DFT results

1. excess argon atom in a-Ta36Si14N50, in one cell, at the highest saddle of the easiest endless path, with nearby atoms N 2.45, N 2.46, Ta 2.52, N 2.54, N 2.56, Ta 2.58, Ta 2.64, Ta 3.09 Å away, without zero-point energy: DFT (r2SCAN) (remark: not checked against measurements; the glass itself settled at a site, which makes this unsure; the chain of hops may not join up in DFT; for H in metallic glasses such barriers are mostly above the measured ones; a learned potential made the glass) activation energy of diffusion 5.38 eV
2. excess oxygen atom in a-W2C, saddle point that sets the percolation threshold energy in one cell, nearby W at 1.91, 1.93 and 1.96 Å, not ZPE-corrected: DFT (r2SCAN) (remark: not checked against measurements; a most stable site has a host atom moved to another place, and a lower one may have been missed; for H in metallic glasses such barriers are mostly above the measured ones; a learned potential made the glass) activation energy of diffusion 3.47 eV
3. excess fluorine atom in a-Ta50Si20N30, in one cell, at the highest saddle of the easiest endless path, with nearby atoms Ta 2.02, Si 2.27, Ta 2.36, Ta 2.50 Å away, without zero-point energy: DFT (r2SCAN) (remark: not checked against measurements; the glass itself settled at a site, which makes this unsure; for H in metallic glasses such barriers are mostly above the measured ones; a learned potential made the glass) activation energy of diffusion 2.96 eV
4. excess carbon atom in a-WN, one supercell, at the highest saddle point of the lowest-barrier percolating path, neighbors N 1.81, W 2.02, W 2.06, W 2.08, W 2.14, W 2.28 Å, no zero-point energy: DFT (r2SCAN) (remark: not checked against measurements; a most stable site has a host atom moved to another place, and a lower one may have been missed; an unconverged hop may be higher; for H in metallic glasses such barriers are mostly above the measured ones; a learned potential made the glass) activation energy of diffusion 3.51 eV
5. excess fluorine atom in a-Ru72B28, in one cell, at the highest saddle of the easiest endless path, with nearby atoms Ru 2.05, B 2.18, Ru 2.23, Ru 2.26, Ru 2.27, Ru 2.48 Å away, without zero-point energy: RPBE on rescaled r2SCAN geometries (remark: not checked against measurements; a site's energy may be too low, if the glass itself settled; a most stable site has a host atom moved to another place, and a lower one may have been missed; for H in metallic glasses such barriers are mostly above the measured ones; a learned potential made the glass) activation energy of diffusion 2.22 eV
6. excess chlorine atom in a-Ta75Si25, in one cell, at the highest saddle of the easiest endless path, with nearby atoms Ta 2.31, Si 2.52, Ta 2.54, Ta 2.68, Ta 2.71 Å away, without zero-point energy: DFT (r2SCAN) (remark: not checked against measurements; a most stable site has a host atom moved to another place, and a lower one may have been missed; for H in metallic glasses such barriers are mostly above the measured ones; a learned potential made the glass) activation energy of diffusion 2.40 eV
7. excess boron atom in a-Ta4N5, in one cell, at the highest saddle of the easiest endless path, with nearby atoms N 1.44, N 1.55, Ta 2.41, Ta 2.47, Ta 2.71 Å away, without zero-point energy: RPBE on rescaled r2SCAN geometries (remark: not checked against measurements; a most stable site has a host atom moved to another place, and a lower one may have been missed; for H in metallic glasses such barriers are mostly above the measured ones; a learned potential made the glass) activation energy of diffusion 2.40 eV
8. excess chlorine atom in a-Ir45Ta55, in one cell, at the highest saddle of the easiest endless path, with nearby atoms Ta 2.35, Ir 2.38, Ta 2.38, Ta 2.39, Ir 2.50, Ta 2.91 Å away, without zero-point energy: PBEsol on rescaled r2SCAN geometries (remark: not checked against measurements; a most stable site has a host atom moved to another place, and a lower one may have been missed; for H in metallic glasses such barriers are mostly above the measured ones; a learned potential made the glass) activation energy of diffusion 1.84 eV
9. excess carbon atom in a-Ta36Si14N50, one amorphous cell, bottleneck saddle of the minimum-barrier percolation path, N 1.37 Å, Ta 2.05 Å, Ta 2.15 Å, Ta 2.43 Å nearby, zero-point energy excluded: PBEsol on rescaled r2SCAN geometries (remark: not checked against measurements; a most stable site has a host atom moved to another place, and a lower one may have been missed; for H in metallic glasses such barriers are mostly above the measured ones; a learned potential made the glass) activation energy of diffusion 3.40 eV
10. an extra N atom in amorphous Ru50Ta50, mean over cells, without zero-point energy: RPBE on rescaled r2SCAN geometries (remark: not checked against measurements; a most stable site has a host atom moved to another place, and a lower one may have been missed; for H in metallic glasses such barriers are mostly above the measured ones; a learned potential made the glass) activation energy of diffusion 1.65 eV
11. excess fluorine atom in a-Ta2N, in one cell, at the highest saddle of the easiest endless path, with nearby atoms Ta 2.00, Ta 2.18, N 2.23, Ta 2.39, Ta 2.43 Å away, without zero-point energy: DFT (r2SCAN) (remark: not checked against measurements; a site's energy may be too low, if the glass itself settled; a most stable site has a host atom moved to another place, and a lower one may have been missed; for H in metallic glasses such barriers are mostly above the measured ones; a learned potential made the glass) activation energy of diffusion 2.55 eV
12. excess oxygen atom in a-Mo36Si18N46, one supercell, at the highest saddle point of the lowest-barrier percolating path, neighbors Si 1.77, Mo 2.04, Mo 2.14, Mo 2.37, Mo 2.51, Mo 2.61 Å, no zero-point energy: RPBE on rescaled r2SCAN geometries (remark: not checked against measurements; a most stable site has a host atom moved to another place, and a lower one may have been missed; for H in metallic glasses such barriers are mostly above the measured ones; a learned potential made the glass) activation energy of diffusion 3.19 eV
13. excess carbon atom in a-Ta50N32O18, one supercell, at the highest saddle point of the lowest-barrier percolating path, neighbors N 1.46, Ta 2.15, Ta 2.17, Ta 2.26, Ta 2.27, Ta 2.60 Å, no zero-point energy: PBEsol on rescaled r2SCAN geometries (remark: not checked against measurements; a most stable site has a host atom moved to another place, and a lower one may have been missed; for H in metallic glasses such barriers are mostly above the measured ones; a learned potential made the glass) activation energy of diffusion 4.01 eV
14. excess hydrogen atom in a-TaC, single periodic cell, highest barrier point of the easiest cell-spanning diffusion path, surrounded by C at 1.44 Å, Ta at 1.86 Å, Ta at 1.88 Å, static energies without ZPE: PBEsol on rescaled r2SCAN geometries (remark: not checked against measurements; the glass itself settled at a site, which makes this unsure; for H in metallic glasses such barriers are mostly above the measured ones; a learned potential made the glass) activation energy of diffusion 1.64 eV